DFT results

| formula | symmetry | system | method | remark | result |
|---|---|---|---|---|---|
| NiAuTe | P4/nmm, tetragonal | - | HISS | - | electronic DOS in a window of about ±0.2 eV centered on the Fermi energy 0.312 states/eV per atom |
| TaNbAl4 | F-43m, cubic | keeping the ZrNbAl4 lattice | OFR2 | - | electronic DOS in a window of about ±0.2 eV centered on the Fermi energy 0.700 states/eV per atom |
| A15 triniobium germanide | Pm-3n, cubic | under uniaxial strain of +3% in the [001] direction, other dimensions fixed | OFR2 | - | electronic DOS in a window of about ±0.2 eV centered on the Fermi energy 1.233 states/eV per atom; longitudinal stress in uniaxial tension (+) or compression (−) 7.177 GPa |
| LaCu2AsP | I4mm, tetragonal | keeping the LaRu2AsP lattice | HSE06 | - | electronic DOS in a window of about ±0.2 eV centered on the Fermi energy 0.292 states/eV per atom |
| LuRuSn | P4/nmm, tetragonal | - | r2SCAN | - | electronic DOS in a window of about ±0.2 eV centered on the Fermi energy 0.585 states/eV per atom; free-carrier plasma energy averaged over all directions 3.516 eV; unscreened plasma energy in the basal plane 3.804 eV; unscreened plasma frequency along c 2.854 eV; orientationally averaged ρλ figure of merit 17.55 10⁻¹⁶ Ω m²; (ρλ)_ab 15.11 10⁻¹⁶ Ω m² |
| Ta4ON | I-4m2, tetragonal | keeping the Ta4CN lattice | HSE06 | - | electronic DOS in a window of about ±0.2 eV centered on the Fermi energy 0.349 states/eV per atom |
| Ta4Nb3 | P6/mmm, hexagonal | under biaxial strain of -2.4% in the (0001) plane | r2SCAN-L | - | electronic DOS in a window of about ±0.2 eV centered on the Fermi energy 0.851 states/eV per atom; strain energy 21.95 meV atom⁻¹; half-trace of the in-plane stress tensor (compression negative) -8.541 GPa |
| Ca3Cd2Sb4 | C2/m, monoclinic | - | r2SCAN | - | electronic DOS in a window of about ±0.2 eV centered on the Fermi energy 0.156 states/eV per atom |
| CoCu5 | P4/mmm | on the lattice of CoPt5 | r2SCAN+rVV10 | - | electronic DOS in a window of about ±0.2 eV centered on the Fermi energy 0.469 states/eV per atom; DOS spin polarization near E_F -28.29 %; maximum spin magnetic moment on a single atom 2.184 μB |
| NbPdZn2 | P4/mmm, tetragonal | - | HSE06 | - | electronic DOS in a window of about ±0.2 eV centered on the Fermi energy 0.282 states/eV per atom; Fermi velocity averaged over the Fermi surface 6.868 10⁵ m/s; G_H 49.76 GPa; E_VRH 134.3 GPa; c11 227.2 GPa; c12 93.69 GPa |
| TiIn3 | I4/mmm | - | HISS | - | electronic DOS in a window of about ±0.2 eV centered on the Fermi energy 0.319 states/eV per atom; Fermi velocity averaged over the Fermi surface 7.023 10⁵ m/s; G_H 47.45 GPa; E_VRH 120.8 GPa; c11 148.2 GPa; c12 88.36 GPa |
| Ta3Ru | Fm-3m, cubic | keeping the Ta3Nb lattice | LAK | - | electronic DOS in a window of about ±0.2 eV centered on the Fermi energy 0.782 states/eV per atom; Fermi velocity averaged over the Fermi surface 4.057 10⁵ m/s |
| ZnPtAl5 | P4/mmm | on the lattice of MgPtAl5 | r2SCAN | - | electronic DOS in a window of about ±0.2 eV centered on the Fermi energy 0.352 states/eV per atom |
| TiPd | P4/nmm, tetragonal | - | MS-B86bl | - | electronic DOS in a window of about ±0.2 eV centered on the Fermi energy 1.079 states/eV per atom |
| BaPt2As | I-42d, tetragonal | -1% [110] uniaxial strain | LDA | doubtful | electronic DOS in a window of about ±0.2 eV centered on the Fermi energy 0.275 states/eV per atom |
| ReMoS3Te | P3m1 | - | HSE06+D3(BJ) | - | electronic DOS in a window of about ±0.2 eV centered on the Fermi energy 0.273 states/eV per atom |
| SnAg4In3 | P-6m2 | - | rVV10 | doubtful | electronic DOS in a window of about ±0.2 eV centered on the Fermi energy 0.435 states/eV per atom |
| HfRuIrTl | F-43m, cubic | keeping the HfRuIrAl lattice | LDA | - | electronic DOS in a window of about ±0.2 eV centered on the Fermi energy 0.123 states/eV per atom |
| platinum diantimonide (PtSb2) | Fm-3m, cubic | - | WC | - | electronic DOS in a window of about ±0.2 eV centered on the Fermi energy 0.335 states/eV per atom |
| NbHfCN | I-4m2, tetragonal | - | HSE06 | - | electronic DOS in a window of about ±0.2 eV centered on the Fermi energy 0.221 states/eV per atom |
| ZrVPb | I4/mmm, tetragonal | - | HSE06 | - | electronic DOS in a window of about ±0.2 eV centered on the Fermi energy 0.443 states/eV per atom; G_H 49.74 GPa; E_VRH 132.3 GPa; c11 147.6 GPa; c12 120.1 GPa; c13 111.0 GPa |
| LiAu2ZnAl | P3m1, trigonal | - | LAK | - | electronic DOS in a window of about ±0.2 eV centered on the Fermi energy 0.328 states/eV per atom |
| BaAgAl2Si | Imm2, orthorhombic | keeping the BaMgAl2Si lattice | PBEsol | - | electronic DOS in a window of about ±0.2 eV centered on the Fermi energy 0.304 states/eV per atom |
| Ge3Sn | P-4m2, tetragonal | - | r2SCAN+SOC | - | electronic DOS in a window of about ±0.2 eV centered on the Fermi energy 0.031 states/eV per atom |